{"formula": "InGaNSb", "sg": "R3m, #160", "xc": "optB88-vdW", "formation energy [eV/atom]": 0.08}
{"formula": "SnWS2Se2", "sg": "P2/m", "xc": "rev-vdW-DF2", "formation energy [eV/atom]": -0.41}
{"formula": "ordered MgSe0.75Te0.25", "sg": "P3m1, #156", "xc": "DFT-PBE", "remark": "doubtful: it includes the strain energy of another functional's geometry", "formation energy [eV/atom]": -1.14}
{"formula": "BSbO4", "sg": "I4_1/amd, #141", "xc": "DFT-PBEsol", "formation energy [eV/atom]": -1.79}
{"formula": "K4P3", "sg": "Cmcm, #63", "xc": "DFT-PBE", "formation energy [eV/atom]": -0.40}
{"formula": "magnesium silicon phosphide", "sg": "Pna2_1, #33", "xc": "AM05", "remark": "doubtful: it includes the strain energy of another functional's geometry", "formation energy [eV/atom]": -0.37}
{"formula": "TaNbCN", "sg": "P3m1", "xc": "DFT-PBEsol", "formation energy [eV/atom]": -0.69}
{"formula": "TaPtSe2Te2", "sg": "Pm, #6", "xc": "r2SCAN+D3(BJ)", "remark": "doubtful: it includes the strain energy of another functional's geometry", "formation energy [eV/atom]": -0.43}
{"formula": "Mo3SSe4Te", "sg": "Cm, #8", "xc": "PET-OMAD-S (machine-learned potential)", "remark": "doubtful: it includes the strain energy of another functional's geometry", "formation energy [eV/atom]": -0.67}
{"formula": "ZrTiSn2Se8", "sg": "P2/m, #10", "xc": "PBE+D3(BJ)", "formation energy [eV/atom]": -0.73}
{"formula": "Pb2TiCrO6", "sg": "P4/mmm, #123", "xc": "SCAN", "remark": "doubtful: it includes the strain energy of another functional's geometry", "formation energy [eV/atom]": -2.15}
{"formula": "TiCoSi4", "sg": "Amm2", "xc": "DFT (LDA)", "remark": "doubtful: it includes the strain energy of another functional's geometry", "formation energy [eV/atom]": -0.39}